crystal, space group, system, functional, remark, result
Yb2PdAuSb2, P-4m2, -, r2SCAN, -, G_H 34.07 GPa; VRH Young's modulus 89.18 GPa; C11 124.7 GPa; C12 51.19 GPa; C13 57.87 GPa; C33 116.8 GPa
Al4Ir3Co2, Pmmm, -, r2SCAN, -, net magnetization 0.5 μB per atom
AlMg2, Cmcm, -, OFR2, -, E_f 0.0 eV/atom
Pb3CdSe4, P4/mmm, -1.5% uniaxial strain along [110], PBEsol, -, "density of electronic states g(E) within roughly 0.2 eV on either side of the Fermi level 0.036 states/eV per atom; energy relative to the unstrained structure 2.760 meV/atom; σ (uniaxial, tension positive) -2.112 GPa"
WHf3N6, Cmc2_1, -, PET-OMAD-S (machine-learned potential), -, atomic volume 12 Å3/atom
CsScSe2O8, P-3m1, -, PBEsol0, -, calculated smallest valence-to-conduction band gap at the same k-point 6.683 eV
ScGe2SbTe5, P3m1, at 3 GPa, LDA, -, atomic volume 27 Å3/atom
PtGe6S2Se5, C2/m, at 1 gigapascals, MACE-MPA-0 (machine-learned potential), -, atomic volume 22 Å3/atom
AlGa3N2As2, Pm, (001) plane strained biaxially by -2%, PBEsol, -, density of electronic states g(E) within roughly 0.2 eV on either side of the Fermi level 0.070 states/eV per atom; energy relative to the unstrained structure 6.917 meV/atom; direction-averaged in-plane stress σ_ip (positive for tension) -3.299 GPa
CaBa2F6, I4/mmm, -, vdW-DF2, -, E_f -4.4 eV/atom
IrCoTi8, P2_1/m, -, OFR2, -, density of electronic states g(E) within roughly 0.4 eV on either side of the Fermi level 1.262 states/eV per atom
L10 PtCo, P4/mmm, +1% strain applied along the [001] axis, PBEsol+DMFT, -, highest long-lived on-site d-electron moment in the paramagnetic (PM) phase 1.259 Bohr magnetons; maximum instantaneous local moment of a d shell 1.794 Bohr magnetons; quasiparticle mass enhancement 2.826
NiRu3W2, Cm, (100) plane strained biaxially by -2.4%, PET-MAD-S 1.6 (machine-learned potential), -, atomic volume 14 Å3/atom
ZrPbAl2O6, R3, -, r2SCAN, -, mass density 6.908 g/cc; mean nearest-neighbour (NN) spacing 1.975 angstrom; a 5.270 angstrom; unit-cell parameter c 13.44 angstrom; average distance from the Al site to its 6 nearest neighbors 1.944 angstrom
In7PBi4Sb2, R3m, -, GAM, doubtful: it includes the strain energy of another functional's geometry, E_f 0.1 eV/atom
PtCaO3, P6_322, -, GW (G0W0@r2SCAN), -, calculated bandgap energy 4.1 eV